Simulation summary

ScAsO4 (scandium arsenate) (Cmmm) by DD-r2SCANH with spin-orbit coupling -> calculated band gap 3.6 eV
BiCsSn (Cmc21) by r²SCAN -> lattice thermal conductivity in its best direction at 300 K by the Boltzmann equation in r2SCAN 1.19 W/(m K)
ReZr8(001) surface (C2/m) by r²SCAN -> work function 3.5 eV
π-tin(II) sulfide, nonmagnetic calculation by r2SCANh -> calculated band gap 2.0 eV [experimental value: SnS (cubic, P213): optical gap 1.7 eV (film, direct, chemical bath deposited)]